Calculated properties

monoclinic K4NiSe4Zn in No. 12 by SevenNet-l3i5 (machine-learned potential) -> formation energy -0.86 eV/atom
monoclinic Br6RbV in No. 12 by PBEsol -> formation energy -1.07 eV/atom
orthorhombic BrCl2Cs3 in No. 63 by AM05 (remark: doubtful: it includes the strain energy of another functional's geometry) -> formation energy -1.89 eV/atom
LaHgSbO in P4/nmm by SCAN+rVV10 -> formation energy -1.82 eV/atom